Compound  Symmetry  System  Method  Remark  Result
NiAs-type AlP  -  neutral Hᵢ center, supercell of 48 atoms  r2SCAN  -  maximum host-atom displacement Δr_max 0.208 Å
tetragonal TaPt  P4/nmm, tetragonal  (110) slab, film thickness 7.1 Å  HSE12s  doubtful: it includes the strain energy of another functional's geometry  surface energy per unit area 2.3 J m-2
tetragonal BaNbNiAs₂  I-4m2, tetragonal  Bi_As center, 1 out of 10  r2SCAN  -  DOS near E_F (about ±0.4 eV) 0.660 states/eV per atom
Fe2Al  I4/mmm  -  r²SCAN+rVV10  -  DOS near E_F (about ±0.2 eV) 0.419 states/eV per atom; mean carrier speed at the Fermi energy 5.629 10⁵ m/s; near-E_F spin polarization -22.88 %; max. atomic spin moment m_s 2.633 Bohr magnetons
trigonal Cd₂Zn₂SSe₃  P3m1, trigonal  Bi_Se center (next to 4 Zn), 1 out of 12  HSE06  -  computed electronic gap between occupied and empty levels 0.000 eV
Heusler FeCo2Ge  Fm-3m  Si substituting for Co, 1 in 16  PBEsol  -  energy of substitution 1.5 eV
hexagonal Y₃FeAl₃Si₂  P-62m, hexagonal  -  HSE06  -  DOS near E_F (about ±0.4 eV) 0.249 states/eV per atom
NpH2  Fm-3m  -  vdW-DF2  not the ground state  V/N 13 Å³ per atom
rhombohedral Ti₂PdN  R-3m, rhombohedral  (11-20) slab, film thickness 7.3 Å  HISS  -  work function 3.4 eV
rhombohedral Li₂OsCl₆  R-3, rhombohedral  Mn_Li center, 1 out of 8  rVV10  -  DOS near E_F (about ±0.4 eV) 0.479 states/eV per atom; near-E_F spin polarization -72.18 %; total spin moment per cell 12 Bohr magnetons; max. atomic spin moment m_s 4.466 Bohr magnetons
tetragonal HfZr₂CrN₄  I-4m2, tetragonal  -  BLYP  -  DOS near E_F (about ±0.4 eV) 0.397 states/eV per atom; near-E_F spin polarization 25.74 %; max. atomic spin moment m_s 2.791 Bohr magnetons
Al4Se3S3  Cm  -  r²SCAN+D3(BJ)  -  average nearest-neighbor distance around S (CN = 3) 2.372 Å; average nearest-neighbor distance around Se (CN = 3) 2.460 Å
monoclinic MgGaAlO₄  Cm, monoclinic  Zn_Al center (6-fold site), 1 out of 8  PET-OMat-S (machine-learned potential)  -  energy of substitution 5.1 eV
hexagonal Ta₂Ni₃Ge  P6₃/mmc, hexagonal  (10-10) slab, film thickness 4.2 Å  HSE06  -  DOS near E_F (about ±0.2 eV) 0.807 states/eV per atom
tetragonal MoRh₂Al  P4/mmm, tetragonal  (110) slab, film thickness 9.9 Å  r2SCAN  -  surface energy per unit area 2.6 J m-2
tetragonal Ca₂Mg₃La  P4/mmm, tetragonal  (101) slab, film thickness 11.1 Å  LDA  -  DOS near E_F (about ±0.2 eV) 1.102 states/eV per atom
triclinic La₃AuS₆  P-1, triclinic  (110) slab, film thickness 14.2 Å  HISS+SOC  doubtful: the cells may differ in a second way, such as a distortion that only some of them made, so their differences needn't come from the stated change  E_vac − E_VBM 6.4 eV
monoclinic PtSnNb₂S₈  Pm, monoclinic  sheet, 1 monolayer  rVV10  -  E_f -0.7 eV/atom
rhombohedral Sc₄Au₂CuGa  R-3m, rhombohedral  (11-20) slab, film thickness 11.7 Å  r2SCAN  -  work function 3.8 eV
monoclinic Sc₂Cr₂CSi₂  C2/m, monoclinic  (010) slab, film thickness 8.6 Å  HSE06  doubtful: it includes the strain energy of another functional's geometry  surface energy per unit area 2.4 J m-2
monoclinic ordered In₀.₆Ga₀.₄Te  C2/m, monoclinic  neutral In_Te center (site 1 of 3), 30-atom cell, chemical potentials of the pure elements  PBEsol  -  defect formation enthalpy ΔH_f 0.6 eV
orthorhombic MgCd₂Hg₂S₅  Imm2, orthorhombic  -  PBEsol  -  compression modulus 60 GPa
Nb6RuIn  Pm-3  Cu substituting for Ru, 1 in 4  r²SCAN+SOC  -  DOS near E_F (about ±0.4 eV) 0.852 states/eV per atom
Ba2CuP2O8  C2/m  (001) surface, 19.8 Å film  HSE06  not the ground state  computed band gap E_g 3.6 eV